| formula | method | remark | result |
|---|---|---|---|
| Mg(0001) on MgF2(101) (rutile structure) | r2SCAN+rVV10 | this method failed a lab check: a work of adhesion's change between two substrates | work of interfacial separation per unit area 0.54 J m-2; interfacial work of adhesion (bounded above by 2γ of the metal) 0.54 J m-2; Young contact angle θ_Y 101 degrees |
| MoSi2(001) [I4/mmm]/LaTe(100) [Fm-3m] | r2SCAN+rVV10 | - | interface separation energy 2.08 J m-2; minimum interfacial distance 3.19 Å; junction contact potential 1.76 eV |
| Ho2O3(110) [Ia-3]/SrF2(110) [Fm-3m] | r2SCAN+rVV10 | - | interface separation energy 1.05 J m-2; minimum interfacial distance 2.24 Å; interface dipole Δ 0.41 eV |
| F-43m CdSe(110) on P21/m TiS3(001) | r2SCAN+rVV10 | - | interface separation energy 0.24 J m-2; minimum interfacial distance 3.50 Å; interface dipole Δ 0.07 eV |
| Pt6Si5(001) [P2_1/m]/TiTe2(0001) [P-3m1] | r2SCAN+rVV10 | - | interface separation energy 0.90 J m-2; minimum interfacial distance 2.63 Å; junction contact potential 0.16 eV |
| BN(110) [F-43m]/CdSe(11-20) [P6_3mc] | r2SCAN+rVV10 | - | interface separation energy 0.30 J m-2; minimum interfacial distance 2.77 Å; interface dipole Δ 0.34 eV |
| LuNiSb(110) [F-43m]/YScO3(100) [Pnma] | r2SCAN+rVV10 | - | interface separation energy 1.40 J m-2; minimum interfacial distance 2.01 Å; interface dipole Δ 0.69 eV |
| MgSc2S4(110) [Fd-3m]/CaSe(100) [Fm-3m] | r2SCAN+rVV10 | - | interface separation energy 0.54 J m-2; minimum interfacial distance 2.64 Å; interface dipole Δ 0.56 eV |
| Ti2AlC(0001) [P6_3/mmc]/TlI(010) [Cmcm] | r2SCAN+rVV10 | this method failed a lab check: work of separation | interface separation energy 1.70 J m-2 |
| MoS2(0001) [P6_3/mmc]/GeTe(111) [Fm-3m] | r2SCAN+rVV10 | - | interface separation energy 0.32 J m-2; minimum interfacial distance 3.01 Å; interface dipole Δ 0.16 eV |
| P3121 Te(10-10) on Pnnm RuAs2(101) | r2SCAN+rVV10 | - | interface separation energy 1.65 J m-2; minimum interfacial distance 2.63 Å; interface dipole Δ -0.25 eV |
| BaGeO3(001) [P2_12_12_1]/MgGeAs2(001) [I-42d] | r2SCAN+rVV10 | - | interface separation energy 0.82 J m-2; minimum interfacial distance 1.94 Å; interface dipole Δ -2.36 eV |
| NbN(100) [Fm-3m]/Na2S(110) [Fm-3m] | r2SCAN+rVV10 | this method failed a lab check: work of separation | interface separation energy 0.90 J m-2 |
| HgI2(001) [P4_2/nmc]/InI(010) [Cmcm] | r2SCAN+rVV10 | - | interface separation energy 0.21 J m-2; minimum interfacial distance 3.50 Å; interface dipole Δ 0.05 eV |
| TeO2(110) [P4_12_12]/Ca4P2O(101) [I4/mmm] | r2SCAN+rVV10 | - | interface separation energy 1.85 J m-2; minimum interfacial distance 2.20 Å; interface dipole Δ 0.98 eV |
| W(110) [Im-3m]/SiGe(110) [F-43m] | r2SCAN+rVV10 | this method failed a lab check: work of separation | interface separation energy 3.91 J m-2 |
| HfSiS(001) [P4/nmm]/Co(100) [Fm-3m] | r2SCAN+rVV10 | - | interface separation energy 1.80 J m-2; minimum interfacial distance 2.31 Å; junction contact potential 0.25 eV |
| ScN(100) [Fm-3m]/AlInP2(112) [P-4m2] [zincblende (110)] | r2SCAN+rVV10 | - | interface separation energy 0.71 J m-2; minimum interfacial distance 1.95 Å; interface dipole Δ -1.81 eV |
| La(111)/ZnWO4(010) | r2SCAN+rVV10 | this method failed its lab check | work of interfacial separation per unit area 2.13 J m-2; interfacial work of adhesion (bounded above by 2γ of the metal) 1.70 J m-2; Young contact angle θ_Y 0 degrees |
| Zr5Ge3(10-10) [P6_3/mcm]/AlGaAs2(112) [P-4m2] [zincblende (110)] | r2SCAN+rVV10 | this method failed a lab check: work of separation | interface separation energy 2.46 J m-2 |
| CrSb(0001) [P6_3/mmc]/HfO2(101) [P4_2/nmc] | r2SCAN+rVV10 | this method failed a lab check: work of separation | interface separation energy 1.28 J m-2 |
| P42/n Zr3Si(100) on I-42d MgGeP2(100) | r2SCAN+rVV10 | this method failed a lab check: work of separation | interface separation energy 3.24 J m-2 |
| TbHg(100) [Pm-3m]/ZnIn2Se4(100) [I-4] | r2SCAN+rVV10 | this method failed a lab check: work of separation | interface separation energy 2.47 J m-2 |
| CuMnAs(001) [P4/nmm]/CdS(100) [F-43m] | r2SCAN+rVV10 | this method failed a lab check: work of separation | interface separation energy 2.17 J m-2 |
| La(0001) [P6_3/mmc]/InGaP2(112) [P-4m2] [zincblende (110)] | r2SCAN+rVV10 | this method failed a lab check: work of separation | interface separation energy 2.26 J m-2 |
| Cu(111) on B-ended MoB2(0001) (rhombohedral MoB2 structure) | r2SCAN+rVV10 | - | work of interfacial separation per unit area 3.29 J m-2; interfacial work of adhesion (bounded above by 2γ of the metal) 3.29 J m-2; Young contact angle θ_Y 39 degrees; interfacial separation 1.86 Å |
| PbTiO3(100) [P4mm]/MoS2(0001) [R3m] | r2SCAN+rVV10 | - | interface separation energy 0.51 J m-2; minimum interfacial distance 2.84 Å; interface dipole Δ 0.25 eV |
| Bi(0001) [R-3m]/WSe2(0001) [P6_3/mmc] | r2SCAN+rVV10 | this method failed a lab check: work of separation | interface separation energy 0.29 J m-2 |
| Pt(111) [Fm-3m]/SrHg(111) [Pm-3m] | r2SCAN+rVV10 | - | interface separation energy 2.83 J m-2; minimum interfacial distance 2.77 Å; junction contact potential 2.80 eV |
| MoO2(101) [P4_2/mnm]/V(110) [Im-3m] | r2SCAN+rVV10 | - | interface separation energy 4.79 J m-2; minimum interfacial distance 1.96 Å |
| La(111) [Fm-3m]/TiSb2(112) [I4/mcm] | r2SCAN+rVV10 | - | interface separation energy 2.44 J m-2; minimum interfacial distance 3.09 Å; junction contact potential -1.31 eV |
| SrSn2As2(0001) [R-3m]/SrTa2O6(101) [Pnma] | r2SCAN+rVV10 | this method failed a lab check: work of separation | interface separation energy 0.41 J m-2 |